First-principles data

Formula; Space group; Theory; Result
monoclinic Gd₅C₂Cl₉; P2₁/c; r2SCAN+rVV10; volume per atom 25.4 Å³ per atom
Hf2MoNi; P4/mmm; r2SCAN meta-GGA; "real part ε1 of the complex permittivity for 633 nm light -1.0; dielectric loss factor ε″ at 633 nm wavelength 20"
monoclinic Hg₂V₃Cl₈; C2/m; r2SCAN+U+rVV10; site-projected magnetic moment of Hg -0.06 μ_B
beta-CaCu; -; r2SCAN meta-GGA; electronic DOS at the Fermi energy 0.48 per eV per atom
ZrWFe4; F-43m; r2SCAN+SOC; "m_orb(Zr) for M ∥ a -0.018 μ_B; m_orb(W) for M ∥ a -0.131 μ_B; m_orb(Fe) for M ∥ a 0.052 μ_B"
YbRu3B2; P6/mmm; r2SCAN meta-GGA; "logarithmic volume derivative of the magnetic moment 5.43; bulk modulus of elasticity 226 GPa"
ScB4; P4/mbm; r2SCAN meta-GGA; electronic DOS at the Fermi energy 0.11 per eV per atom
SrPdZrS3; P21/m; r2SCAN meta-GGA; electronic DOS at the Fermi energy 0.13 per eV per atom
trigonal AcCoOsO₆; P312; r2SCAN meta-GGA; average spin moment per Os atom including induced moments 1.98 μ_B
orthorhombic YbBi₂S₄; Pnma; r2SCAN meta-GGA; "calculated smallest direct band-gap energy Eg,dir 0.16 eV; calculated band gap including spin-orbit coupling 0.00 eV"
monoclinic Tl₂USbTe₄; P2/m; r2SCAN+rVV10; formation energy -0.53 eV per atom
orthorhombic InAl₂N₃; Cmc2₁; r2SCAN meta-GGA; "shear elastic modulus 104 GPa; elastic modulus 262 GPa; Poisson's coefficient ν 0.27; D_calc 4.92 g/cm3; bulk modulus of elasticity 186 GPa; universal anisotropic index 0.04"